Computed values

## CoMoP2 (P63/mmc), neutral Mo-on-P antisite, 32-atom cell
r²SCAN results
D(E) averaged from about 0.4 eV below to about 0.4 eV above EF: 0.365 states/eV per atom

## orthorhombic Ag3VF8 (C222), F_i[0], calculated in a cell of 36 atoms
HSE results
D(E) averaged from about 0.4 eV below to about 0.4 eV above EF: 0.218 states/eV per atom

## TiNb2WC2 (Pm)
GGA-PBEsol results
D(E) averaged from about 0.4 eV below to about 0.4 eV above EF: 0.523 states/eV per atom

## trigonal Zr5Te6 (P-3m1), S_Te (site 3 of 3), 1 of 18 replaced
OFR2 results
D(E) averaged from about 0.4 eV below to about 0.4 eV above EF: 0.597 states/eV per atom

## Zr3GaC2 (P63/mmc), neutral Zr interstitial, 36-atom cell
GGA-PBEsol results
D(E) averaged from about 0.4 eV below to about 0.4 eV above EF: 0.269 states/eV per atom

## orthorhombic GdPd2Si (Pnma)
HISS results
D(E) averaged from about 0.4 eV below to about 0.4 eV above EF: 0.290 states/eV per atom
spin polarization near the Fermi level: 9.60 %
largest local magnetic moment (spin contribution): 7.101 μ_B

## A15 Mo3Ge, molybdenum-site vanadium, 1 of 24 replaced
GGA-PBEsol results
D(E) averaged from about 0.4 eV below to about 0.4 eV above EF: 0.504 states/eV per atom

## L12 Pt3Sn (Pm-3m), Zn substituting for Sn, 25% Zn
GGA-PBEsol results
D(E) averaged from about 0.4 eV below to about 0.4 eV above EF: 0.490 states/eV per atom

## tetragonal La2Rh4ZnGa3 (P-4m2)
vdW-DF3-opt1 results
D(E) averaged from about 0.4 eV below to about 0.4 eV above EF: 0.495 states/eV per atom

## Y3Ag2Al7 (C2/m), Ni substituting for Al (6-fold site), 1 in 21
GAM results
D(E) averaged from about 0.4 eV below to about 0.4 eV above EF: 0.446 states/eV per atom

## monoclinic Sc4PSe2S (P2/m), S_i[0], calculated in a cell of 32 atoms
r2SCAN+SOC results
D(E) averaged from about 0.4 eV below to about 0.4 eV above EF: 0.413 states/eV per atom

## monoclinic Ti2MnSe6 (C2/m), titanium-site vanadium, 1 of 6 replaced
HSE results
D(E) averaged from about 0.4 eV below to about 0.4 eV above EF: 0.157 states/eV per atom
spin polarization near the Fermi level: 47.59 %
net magnetic moment of the simulation cell (spin only): 10.37 μ_B
largest local magnetic moment (spin contribution): 3.641 μ_B